compound  case  functional  remark  +5/+4 trap level above the valence band edge of amorphous ZrO₂ [eV]
V_O with 2 N substituting for 2 adjacent O, near the amorphous ZrO₂/amorphous Al₂O₃ interface  0.1 Å into the a-Al₂O₃ from interface 1  TASK  one site in one model; a metastable level in HSE06; involves a charge at which two N have bonded as N2 or its anion; a nearby site is lower; a lower state of another sort isn't counted; includes a wider rearrangement of the stack; the same calculation in HSE06 missed its lab check  1.79